Calculated properties

compound; case; functional; remark; quadrupole coupling C_Q of ¹⁷O [MHz]; field-gradient asymmetry η
InGaZnO4 (amorphous, low density, 5.53 g/cm³); "O atom (of a hydroxyl; neighbours Zn at 1.97 Å (which has 4 O), In at 2.19 Å (5 O), In at 2.43 Å (4 O); H at 0.981 Å; 0.98 Å from the defect) at interstitial H (charge -1; as a hydroxyl; nearest metals Zn at 2.4 Å, In at 2.5 Å, In at 2.5 Å, In at 2.6 Å and Ga at 2.9 Å)"; HSE06 on r²SCAN geometries; "such values missed their lab check; a learned potential made the glass; it may ionize in a larger cell; metals trap two of the electrons, and in HSE06 such forms are almost never as stable as charge +1; the sign means little, as η is near 1"; -4.84; 0.95